## W₂Mo₃ (107) surface (space group I4/mmm)
r²SCAN results
surface energy per unit area: 3.4 J/m²

## Pd₅AgSn₃ (112̄0) surface (space group P6₃/mcm)
RPBE results
surface energy per unit area: 0.8 J/m²

## Sr3Ni2O6 (space group I4/mmm), (001) surface
r²SCAN results
surface energy per unit area: 0.7 J/m²

## C40 NbSi₂ (101̄0) surface (space group P6₂22)
LDA results
surface energy per unit area: 2.5 J/m²

## Nb₃Mo (210) surface (space group Fm3̄m)
r²SCAN results
surface energy per unit area: 2.6 J/m²

## CdAlSbS (010) surface (space group Pna2₁)
r²SCAN results
surface energy per unit area: 0.4 J/m²

## C₂SO₄F₄ (110) surface (space group P2₁/c)
r²SCAN+rVV10 results
surface energy per unit area: 0.1 J/m²

## ScHf₃Si₄ (010) surface (space group Pmm2)
r²SCAN results
surface energy per unit area: 1.8 J/m²

## LiSc₃Pt₄ (110) surface (space group Im3̄m)
r²SCAN+rVV10 results
surface energy per unit area: 1.4 J/m²

## In₂Sn₅Bi₂ (201̄) surface (space group C2/m)
r²SCAN+rVV10 results
remark: perhaps lowered by a distortion
surface energy per unit area: 0.4 J/m²

## Ta₃Si₂ (111) surface (space group P4/mbm)
r²SCAN results
surface energy per unit area: 2.3 J/m²

## Ba₂Sn₃O₈ (110) surface (space group C2/m)
r²SCAN results
surface energy per unit area: 0.9 J/m²

## Sc4S3 (space group Cmmm), (201) surface
r²SCAN+rVV10 results
surface energy per unit area: 0.9 J/m²

## La₂O₂Se (011̄1) surface (space group P3̄m1)
r²SCAN+rVV10 results
surface energy per unit area: 0.7 J/m²

## YAu₄Zn₆ (303̄1) surface (space group P6̄m2)
r²SCAN results
surface energy per unit area: 1.0 J/m²

## FeGaAl (space group Pmmm), (111) surface
r²SCAN results
surface energy per unit area: 1.6 J/m²